Simulation summary

HSE06 gives CuSbSe [Pnma] a theoretical band gap of 0.45 eV.

r²SCAN gives HfIrSi [No. 62] a mean atomic volume of 15.7 Å³ per atom.

r²SCAN gives Rh$_{16}$W$_7$SeO$_{48}$(1 0 0) surface [No. 69] an E$_{surf}$ of 1.37 J m-2.

r²SCAN gives ThNF (thorium nitride fluoride) [No. 166] a mean atomic volume of 15.7 Å³ per atom.

r²SCAN predicts that Pt$_5$GaSi [No. 123] has a heat of formation of -0.58 eV/atom.

r²SCAN gives NiTiTeO6 (110) [P4_2nm] an E$_{surf}$ of 1.06 J m-2.

PBEsol predicts that FeZr$_{23}$N$_{12}$ [No. 25] has a magnetization M of 0.00 μ_B/atom.

r²SCAN predicts that AcHf$_2$N$_3$ [No. 194] has a density of 12.34 g cm⁻³, a signed distance to the hull of all other phases (positive above) of 59 meV atom⁻¹, a cohesive energy of 6.76 eV/atom and a DOS at the Fermi level of 0.21 per eV per atom.

r²SCAN gives AcGaN [No. 166] (remark: another defect is cheaper) a lowest energy change on exchanging the positions of two dissimilar atoms of 5.78 eV.

the study of adsorption in the RPA (on RPBE's orbitals and structures) predicts that the (010) surface of Tm2Ni2In [Cmmm] has an E$_{top}$ − E$_{other}$ for CO (RPA, most favorable other site) of 0.42 eV.

r²SCAN gives ordered Hf$_{0.75}$Ti$_{0.25}$V$_2$(1 1 $\bar{2}$) surface [No. 8] an E$_{surf}$ of 2.18 J m-2.

r²SCAN predicts that cubic Sc$_3$In(1 0 0) surface has an E$_{ad}$ of H using r²SCAN of -0.98 eV, an E$_{ad}$ of S using r²SCAN of -4.31 eV and a difference in adsorption energies (H minus S) at the r²SCAN level of 3.33 eV.

r2SCAN+rVV10 predicts that Na3Y(CO3)3 [Ama2] has a theoretical band gap of 5.58 eV.

r²SCAN gives W$_{11}$Al$_4$(1 0 $\bar{1}$) surface [No. 2] an E$_{surf}$ of 2.74 J m-2.

r²SCAN predicts that the (100) surface of NiB [Cmcm] (remark: on (100), next to B and Ni, at a higher saddle than the lowest, with the bond at 1.20 Å) has a r2SCAN transition-state energy for N$_2$ dissociation of 1.017 eV.

HSE06 predicts that In2SbP [I-42d] has a HSE06 hole complexity factor of 0.9, a HSE06 hole effective mass along the lightest direction of 0.24 m_e, a HSE06 hole effective mass along the heaviest direction of 0.45 m_e, a smallest HSE06 direct gap between the top two valence bands near the band edge of 0.08 eV, an assured HSE06 complexity factor for holes of 0.9 and an assured hole density-of-states effective mass (HSE06) of 0.33 m_e.

r²SCAN gives Hf2BBi [P63/mmc] a heat of formation of -0.56 eV/atom.

r²SCAN predicts that the (01-12) surface of CoNi [R-3m] has an E$_{surf}$ of 2.23 J m-2.

r2SCAN+rVV10 predicts that Sb$_3$O$_2$F$_5$(0 1 0) surface [No. 13] has a CBM depth below vacuum (semi-local functional) of 2.75 eV and an ionization potential (semilocal DFT) of 6.88 eV.

r²SCAN predicts that niobium germanium carbide MAX phase has a compression modulus of 206 GPa.

r2SCAN+rVV10 gives La$_3$Pd$_4$Ga$_7$ [No. 12] a heat of formation of -0.80 eV/atom.

r²SCAN gives an O interstitial (O$_{i}$) in Sr$_2$Fe$_2$OSe$_2$F$_2$ [No. 139] a binding energy of a single interstitial O atom of 0.57 eV, a change in cell volume induced by one extra oxygen atom of 11.7 Å^3 and a change in total magnetization of the cell upon insertion of one O atom of 0.00 μB.

r²SCAN predicts that Y$_2$CdGe$_2$(3 1 0) surface [No. 127] has a work function of 3.66 eV.

r2SCAN+rVV10 predicts that AlSb$_2$Se$_2$Br$_4$ [No. 2] has a shear modulus μ of 5 GPa and a Young's modulus of 13 GPa.

r²SCAN gives CaSO$_4$ (calcium sulfate) [No. 180] a compression modulus of 66 GPa. Experiment gives CaSO4 (anhydrite, Cmcm) a bulk modulus of 54.9 GPa (298 K, adiabatic, Voigt-Reuss-Hill average).

r2SCAN+rVV10 predicts that MgAl$_2$Po$_4$ [No. 82] has a heat of formation of -0.42 eV/atom.

r2SCAN+D4 gives a neutral Se monovacancy (VSe) in TbBiSe$_3$ [No. 160] (μ_Se at the Se-rich limit) a defect formation energy of 2.18 eV.

B3LYP predicts that TiZn8In7P8S8 [R3m] has a mean atomic volume of 23.9 Å³ per atom.

LDA gives MgSi [No. 11] a compression modulus of 65 GPa.

r²SCAN gives Sc$_2$Ir$_5$BeB$_2$(1 0 0) surface [No. 127] an E$_{surf}$ of 2.72 J m-2.

derived from HSE06, and from the study of doping limits (r2SCAN, against HSE06's band edges) gives TbScS3 [Pnma] an energy span from the hole-doping limit to the electron-doping limit of 2.80 eV.

HSE06 predicts that NdVO$_3$ [No. 62] has a density of 6.84 g cm⁻³ and a signed distance to the hull of all other phases (positive above) of -89 meV atom⁻¹. Experimentally, NdVO3 (Pnma) has a density of 6.868 g/cm³ (perovskite, from unit-cell volume).